First-principles data

At the PET-OMAD-S (machine-learned potential) level, ScNiAl2 (Cmcm) (+1.2% uniaxial strain along [100]) shows a strain energy E_s of 0.625 meV per atom and a σ (uniaxial, tension positive) of 1.079 GPa. According to GGA-PBEsol, Ga₂Pd₄Mg₃ (P3̄m1, trigonal) (-2.4% (0001) biaxial strain) (remark: doubtful) has a strain energy E_s of 14.02 meV per atom.